With harmonic transition-state theory on optB88-vdW//rev-vdW-DF2, we obtain for the reaction AlH(CH3)2* + TiI4* → AlH(CH3)2I* + TiI3* on the Al-terminated Al3Ti(110) surface (remark: the same calculation in rev-vdW-DF2 missed its lab check on barriers; a bond is so stretched that an adsorbate may be little more than its pieces) a log₁₀(k_−1/s⁻¹), reverse step, per site with θ = 1 for each reacting adsorbate, T = 300 °C of 10.2.
With r²SCAN+rVV10, we obtain for La-doped wurtzite Ga0.75Sc0.25N with La on 4.17% of cation sites (no applied stress, one SQS realization with cell contents Ga34Sc12La2N48) (remark: not checked against measurements) a vL along c at constant D of 7.09 km/s.
Calculations on an In atom (bonded to 5 O; to 6 O without the defect; 3.99 Å from the defect) at an O vacancy (charge +2; the missing O was bonded to 1 In, 2 Ga and 1 Zn; nearest metals In at 2.2 Å, Ga at 2.2 Å, Ga at 2.4 Å, Zn at 3.1 Å and Ga at 3.2 Å) in amorphous In-Ga-Zn oxide (In:Ga:Zn = 4:2:3) with HSE06 on r²SCAN geometries (remark: such values missed their lab check, which had only other elements; a learned potential made the glass; the structure isn't a minimum in HSE06) yield a ¹¹⁵In C_Q of -278 MHz.
With r²SCAN+rVV10, we obtain for the ligand transfer F* + CCl4 → Cl* + CFCl3, which hands Cl to a top Ga atom (originally bonded to 3 F and 2 O) on surface-fluorinated β-Ga2O3(010), 11.6 F nm⁻² (1.37 nm² supercell) (remark: not checked against measurements; includes a rearrangement after desorption; the ligand ends on another atom; the surface is metastable, as it has a lower form) a product desorption energy of 0.07 eV.
Calculations on the Si(NH2)3 + H⁻ channel of DEA to gaseous SiH(NH2)3 with ωB97M-V//ωB97X-D3(BJ) (remark: not checked against measurements) yield a thermodynamic energy threshold E_thr at 0 K of 3.33 eV.
Calculations on a Cl atom (in Cl3Ti; bonded to Ti, and to Ti of the surface) of the adsorbed product of the step O-H* + TiCl4 → O-TiCl3* + HCl on hydroxyl-covered anatase TiO2(001) with a terminal OH density of 4.7 × 10¹⁴ cm⁻² (adsorbate coverage of 0.78 per nm²) with HSE06 ΔSCF on r²SCAN+rVV10 geometries (remark: not checked against measurements; the real surface's full reconstruction is left out; the product may have lower forms) yield an EB(Cl 2p3/2) − EB(Cl 2p3/2, Cl bonded to Ti in TiCl4 gas) of -1.77 eV.
Calculations on gaseous WCl5(PH3) with PBE0-D3(BJ) yield a μ of 4.78 D, a highest occupied molecular orbital eigenvalue, ε_HOMO of -6.71 eV, a computed HOMO/LUMO gap, ΔEH-L of 2.44 eV, a vibrational zero-point energy of 90.1 kJ mol⁻¹, a S°(298 K) of 476 J/(mol K) and a wavenumber of the strongest IR-active mode in the harmonic approximation of 353 cm⁻¹.
Calculations on a free-standing (111) slab, 0.43 nm thick, of ruthenium monoaluminide (RuAl) (Pm-3m, #221) (5 atomic layers, symmetric Al termination) with r2SCAN meta-GGA (remark: magnetic here, unlike the bulk, perhaps spuriously; functionals differ widely on its moments) yield a highest atom-resolved magnetic moment of 0.50 μB, a minimum local magnetic moment (negative if antiparallel to the largest) of -0.01 μB and a sum of local magnetic moments per 5-atom cell of 0.99 μB.
Calculations on an O atom (in ClMoO2; bonded to Mo; one of 2 alike) of the adsorbed product of the step O-H* + MoO2Cl2 → O-MoO2Cl* + HCl on OH/H-terminated AlN(10-10) (one OH on each top-layer Al, one H on each top-layer N) (adsorbate coverage of 1.08 per nm²) with r²SCAN ΔSCF on r²SCAN+rVV10 geometries (remark: its lab check passed, but had no case like this; the surface is metastable, as it has a lower form; the product may have lower forms) yield an O 1s core-electron binding energy (CEBE) from the adsorbate-free substrate's vacuum level on a scale anchored to one measured line of 535.70 eV.
With rev-vdW-DF2, we obtain for the band of the antisymmetric Mo-O stretch of O bonded to Mo and Si (mixed with the Si-O stretch of OH bonded to Si; one mode per cell) at the reacting site after the step O-H* + O-MoCl4* → (O)2MoCl3* + HCl (earlier: MoCl5 binds at O-H and loses Cl as HCl) on OH-terminated amorphous SiO2 (4.1 OH nm⁻²) (1.5 nm² surface cell) (remark: such values missed their lab check in r2SCAN+rVV10; one small patch, and a learned potential made the glass; the product may have lower forms) a harmonic vibrational wavenumber ν̃ of 937 cm⁻¹.
With r2SCAN meta-GGA, we obtain for interstitial H in a non-crystalline In-Ga-Zn mixed oxide (In:Ga:Zn = 1:1:2 by moles of metal) (162-atom cell, configuration 6, Fermi energy at the conduction band edge, ½H2 reference) (remark: a learned potential made the glass; not checked against measurements) a minimum formation energy among the sites for charge +1 of -1.24 eV and a formation energy E_f at the most favorable site for charge -1, with the -1 state restricted to the hydride of 0.67 eV.
With RPBE, we obtain for Sn substituting for Ni at the Σ5 (310)[001] symmetric tilt grain boundary in NiAl with the CsCl structure (0.78 nm² per solute atom) (remark: not checked against measurements) an energy change on moving the solute from a substitutional site in bulk NiAl to the most stable segregation site of -1.67 eV.
Calculations on one impact of a neutral 6.8 eV Xe atom on bare Pt(111) (incident at 30° from the normal, on a line that passes 1.38 Å from Pt at the top and 1.69 Å from Pt at the top, slab at 0 K, depths below the host's highest atom, negative above it) with r²SCAN molecular dynamics (remark: one trajectory, not a mean) yield a nearest-neighbor distance of the projectile at t = 1.3 fs of 4.46 Å, a nearest-neighbor distance of the projectile at t = 24 fs of 3.91 Å, a nearest-neighbor distance of the projectile at t = 44.4 fs of 3.48 Å, a nearest-neighbor distance of the projectile at t = 65 fs of 3.08 Å, a nearest-neighbor distance of the projectile at t = 86.4 fs of 2.56 Å and a nearest-neighbor distance of the projectile at t = 112.7 fs of 2.22 Å.
Calculations on Ru2Si (Pnma) (0.2 at.% excess Ru) with PBEsol + dilute-defect thermodynamics (remark: the same calculation in r2SCAN missed its lab check on diffusion in compounds) yield a Q_eff for Ru vacancy-mediated diffusion, ∥ b, 300 °C (E_f + Em) of 3.60 eV, a Q_eff for Si vacancy-mediated diffusion, ∥ b, 300 °C (E_f + Em) of 3.69 eV and an Ea^eff (Ru_i, b axis, 300 °C), formation + migration of 4.48 eV.
Calculations on the reaction MoH2Cp2* + O* → MoH2(Cp)* + cyclo[CH(O)CHCHCHCH]* on Mo(110) precovered with 11.4 O per nm² (1.75 nm² cell) with rev-vdW-DF2 (remark: this method missed its lab check on clean surfaces' barriers; the layer rearranges into a lower form than its reference; the layer has a lower arrangement that the search missed; the barrier may be far too high, as the path may not begin at the reactant's lowest pose; the barrier may be too low, as DFT didn't follow the whole path; DFT didn't follow the whole path) yield an activation barrier from reactants adsorbed at infinite separation of 1.78 eV.
With ωB97M-V//ωB97X-D3(BJ), we obtain for electron-impact cracking of RhCl(CO) gas to RhCl⁺ + CO + 2e⁻ (remark: not checked against measurements; a ground state's spin is unsure) a thermodynamic energy threshold E_thr at 0 K of 10.72 eV.
Calculations on single Na atom on free-standing ML 1H-WSe2 with an in-plane Se divacancy, both vacancies in the top face at adjacent sites with HSE06+rVV10 on r²SCAN+rVV10 geometries (remark: the same calculation in r2SCAN+rVV10 missed its lab check) yield an E_ads at the most favorable site, referenced to the isolated atom, positive for binding of 2.13 eV, a relative energy of the permeation transition state (reference: isolated atom) of 4.00 eV, a relative energy of the deepest site (zero: adatom on pristine sheet) of -1.40 eV and a saddle-point energy for permeation through the sheet, relative to an adatom on the pristine sheet of 4.73 eV.
Calculations on Ti(NH2)Br3* dissociation to Ti(NH2)Br2* + Br* on the TiN(100) surface exposing both N and Ti with harmonic transition-state theory on rev-vdW-DF2 (remark: this method missed its lab check on barriers) yield a base-10 logarithm of the forward reaction rate constant in s⁻¹ at 200 °C of 3.3, a base-10 logarithm of the forward reaction rate constant in s⁻¹ at 300 °C of 5.0, a base-10 logarithm of the forward reaction rate constant in s⁻¹ at 400 °C of 6.2 and a log₁₀(k_−1/s⁻¹), reverse step, per site with θ = 1 for each reacting adsorbate, T = 300 °C of 11.4.
Calculations on interstitial C in diamond cubic Si (Fd-3m) (charge -1, Cs symmetry, local vibrational mode: the highest of 2) with r2SCAN meta-GGA yield a harmonic vibrational frequency shift on substituting ¹³C for the defect's ¹²C of -31.9 cm⁻¹.
Calculations on the band of the O-H stretch of hydrogen-bonded OH bonded to two Al (the 3rd highest in wavenumber of 3 such; one mode per cell) at the reacting site after the step O-H* + MoF6 → O-MoF5* + HF on hydroxylated (0001) surface of α-Al2O3 at a bridging OH coverage of 15.3 nm⁻² (1.4 nm² surface cell) with rev-vdW-DF2 (remark: such values missed their lab check in r2SCAN+rVV10; the product may have lower forms) yield a harmonic vibrational wavenumber ν̃ of 3502 cm⁻¹.
With r²SCAN with a full core hole, we obtain for an O atom (neighbours Ga at 1.78 Å (which has 4 O), In at 2.06 Å (6 O), In at 2.08 Å (5 O)) in amorphous oxide of In and Ga in the atomic ratio 3:1 (defect-free, melt-quenched sample 4, broadened by 1 eV, energy scale aligned to the experimental peak of ZnO) (remark: such values missed their lab check; a learned potential made the glass) an onset energy of the oxygen K-edge NEXAFS spectrum at the 0.25 Mb level of 532.18 eV, a center of gravity of the O K-edge absorption from 528 to 548 eV of 538.87 eV, an O K-edge XAS peak position (1st of 3 peaks) of 533.9 eV, an O K-edge photoabsorption peak location (no. 2 of 3) of 539.9 eV and an energy position of peak 3 of 3 in the O K-edge absorption spectrum of 544.0 eV.
With r²SCAN+rVV10, we obtain for hydroxylated m-HfO2(-111) (2.3 nm⁻² terminal OH, 2.3 nm⁻² bridging OH) with 1.5 nm⁻² adsorbed HCl (1.31 nm² supercell) (remark: from a provisional projection) a mean ICOHP for Cl-Hf pairs where the added Cl binds to 1 Hf of -3.91 eV and a mean Cl-Hf bond order (ICOBI) for added Cl bonded to 1 Hf of 0.61.
With r2SCAN meta-GGA, we obtain for an O atom (bonded to 1 In and 2 Zn; to 1 In and 3 Zn without the defect; 3.91 Å from the defect) at interstitial H (charge +1; as a hydroxyl; nearest metals Zn at 2.4 Å, Zn at 2.4 Å, In at 2.7 Å, In at 2.7 Å and In at 2.7 Å) in InGaZnO4 in a low-density amorphous state at 5.24 g/cm³ (remark: not checked against measurements; a learned potential made the glass; without the cell's charged background, about 0.2 eV higher per unit of positive charge; with the core hole its sign may differ) an initial-state contribution to the O 1s binding energy shift from the average over O atoms in the defect-free film of -0.62 eV and an initial-state O 1s core-level binding energy shift relative to the same atom in the defect-free structure of -0.52 eV.
With r²SCAN ΔSCF on r²SCAN+rVV10 geometries, we obtain for a surface Rh atom (bonded to 9 Rh, and to O of the adsorbate; 0.1 Å above the adsorbate-free surface's top heavy atom; one of 3 alike) beside intact adsorbed O3 on bare Rh(111) surface (adsorbate coverage of 1.01 per nm²) (remark: at best metastable, as a reacted form is lower) an EB(Rh 3d5/2) (EF = 0, calibrated to one experimental line) of 307.29 eV, a Rh 3d5/2 chemical shift referenced to the substrate's own Rh 3d5/2 line of 0.07 eV, an initial-state contribution to the Rh 3d5/2 core-level shift relative to the substrate peak of -0.06 eV and a Rh 3d5/2 final-state shift vs. the substrate line of 0.13 eV.
Calculations on intermediate 2 of the Si(NH2)3-NHSi(CH3)3 + HF2⁻ reaction in water (Si–N scission, cluster model of SiCN) (3 further explicit waters, etchant at 1 mol/L, associative path; at this point: adduct) with B3LYP-D4/C-PCM yield a Si(central)–N(leaving) bond length of 1.848 Å, a d(Si–F) of the new bond of 1.724 Å and an angle subtended at the central atom by the added group and the leaving group of 90 deg.
With PW6B95-D3(BJ)//ωB97X-D3(BJ), we obtain for the gas-phase reaction Mo(cyclo[CH2CHCHCHCHCHCH])(CO)2 + B(OH)(OSiH3)2 → MoH(cyclo[CH2CHCHCHCHCHCH])(OB(OSiH3)2)(CO)2 (second reactant: a molecular model of boron's hydroxyl; surface modeled: silica) (remark: not checked against measurements) a ΔH‡(298 K) relative to separated reactants on the singlet surface of 7.3 kJ mol⁻¹.
Calculations on the first transition state in the aqueous cleavage of the Si-O bond of Si(CH3)-O at a corner of the cage Si4O6, whose other corners bear H (a cluster model of a low-k organosilicate) by OH⁻ (3 further explicit waters, etchant at 1 mol/L, associative path; at this point: Si-O forms) with ωB97M-V/SMD//B3LYP-D4 yield a Wiberg bond index of the Si–O bond to the leaving group of 0.66, a central Si atomic charge (IAO) of 1.78 e, an IAO charge q(O) of the leaving atom of -1.02 e and a WBI(Si–O, forming) of 0.08.
Calculations on a two-atom system of uncharged Be and P in free space (lowest state found, E(AB) − E(A) − E(B)) with scalar-relativistic LDA (remark: not checked against measurements) yield an E_int at R = 0.3 Å of 694.2 eV, an E_int at R = 0.35 Å of 494.4 eV, an E_int at R = 0.4 Å of 356.8 eV, an E_int at R = 0.45 Å of 261.0 eV, an E_int at R = 0.5 Å of 193.7 eV and an E_int at R = 0.6 Å of 111.9 eV.
With r2SCAN meta-GGA, we obtain for an In atom (neighbours O at 2.07, 2.08, 2.13, 2.15 and 2.15 Å; nearest metal Ga at 2.93 Å; 3.0 Å from the defect) at an O vacancy (charge +2; the missing O was bonded to 2 In and 2 Ga; nearest metals Ga at 2.0 Å, In at 2.4 Å, In at 3.0 Å, Ga at 3.1 Å and In at 3.3 Å) in amorphous oxide of In and Ga in the atomic ratio 1:5 (remark: not checked against measurements; a learned potential made the glass; includes a lasting rearrangement of the glass; without the cell's charged background, about 0.2 eV higher per unit of positive charge; with the core hole its sign may differ) an initial-state contribution to the In 1s binding energy shift from the average over In atoms in the defect-free film of 0.37 eV and an initial-state In 1s core-level binding energy shift relative to the same atom in the defect-free structure of 0.50 eV.
With r²SCAN+rVV10, we obtain for Au substitutional at the Se site of freestanding single-layer 1T-PtSe2 (remark: such values missed their lab check) an E(0/+) - E_VBM of 0.84 eV, an E_CBM - E(0/+) of 0.73 eV, a Fermi-level position of the +1/0 charge-state transition, with the vacuum level as zero of -5.11 eV, an E(-/0) - E_VBM of 1.58 eV, an E_CBM - E(-/0) of -0.01 eV and a Fermi-level position of the 0/-1 charge-state transition, with the vacuum level as zero of -4.37 eV.
With scalar-relativistic PBE0, we obtain for a two-atom system of uncharged Zn and Bi in free space (lowest state found, E(AB) − E(A) − E(B)) (remark: not checked against measurements) an E_int at R = 0.8 Å of 545.9 eV, an E_int at R = 0.9 Å of 337.4 eV and an E_int at R = 1 Å of 210.3 eV.
Calculations on the reaction Hf* + 4 F* + 4 HBr(g) → Hf vacancy + HfBr4(g) + 4 HF(g) at a top Hf atom (originally bonded to 6 F) on HfF4(100) (1.52 nm² supercell) with RPBE//r²SCAN+rVV10 (remark: r2SCAN+rVV10 missed its lab check on which materials etch) yield an overall reaction energy per atom removed of 1.74 eV.